Calculated properties

wolframite-type scandium tantalate (uniaxially strained by -2% along [010]) was studied in HSE12s+SOC, where its calculated energy gap equals 6.2 eV.
Within DFT (PBEsol), anatase TiO2 (I41/amd) (+1.5% uniaxial strain along [100], other dimensions held) is found to have an energy difference ΔE with respect to the unstrained lattice of 2.698 meV per atom and a stress along the uniaxial loading direction (positive for tension) of 4.982 GPa.
Within r2SCAN+D3(BJ), InScO3 (R3c) is found to have an average volume per atom of 12 A^3/atom.
GaAlB2Sb4 (Pmm2) (+2% biaxial strain in the (001) plane) was studied in r2SCAN meta-GGA, where its energy difference ΔE with respect to the unstrained lattice equals 7.386 meV per atom and its mean in-plane stress σ_∥ (positive = tensile) equals 2.461 GPa.
Within N12-SX, orthorhombic ordered In0.75Al0.25As0.75Sb0.25 (Pmm2, No. 25) is found to have a calculated E_g (direct) of 0.623 eV.
rhombohedral ordered MgS0.25Te0.75 (R3m, No. 160) was studied in DFT (PBEsol), where its formation energy equals -0.9 eV/atom.
Within DFT (PBEsol), orthorhombic MnRh intermetallic (Pmma, No. 51) (remark: not the ground state; doubtful) is found to have a ρ_calc of 10.98 g/cm³, a mean nearest-neighbour distance of 2.491 Å, a lattice parameter a of 4.078 Å, a b lattice parameter of 2.593 Å, a lattice parameter c of 4.515 Å and an average Mn-site bond length (12 nearest neighbors) of 2.556 Å.
Within SOGGA, orthorhombic Al4NAs3 (Pmm2, No. 25) is found to have a calculated energy gap of 0.0 eV.
tetragonal PdNi2Al intermetallic (P4/mmm, No. 123) was studied in LDA (VWN), where its magnetization M equals 0.1 μ_B/atom.
Within MACE-MPA-0 (machine-learned potential), monoclinic rubidium lanthanum scandium sulfide Rb2LaScS4 (P2/m, No. 10) is found to have an isotropic shear modulus μ (Hill approximation) of 24.01 GPa, a VRH Young's modulus of 59.90 GPa, a ν_H of 0.247, a polycrystalline P-wave velocity of 4.468 km s⁻¹, a S-wave velocity of the polycrystalline material of 2.589 km s⁻¹ and a Θ_D (elastic) of 281.8 K.
rhombohedral PtN2O2 (R-3m, No. 166) (pressure: 1 GPa) was studied in HSE06+D3 (remark: doubtful: two programs disagree under rVV10), where its lattice parameter c equals 23.73 Å.
MnCo5P (P4/mmm) was studied in PET-OMat-S (machine-learned potential) (remark: without LO-TO splitting), where its highest phonon wavenumber at q = 0 (without LO–TO splitting) equals 413 cm^-1.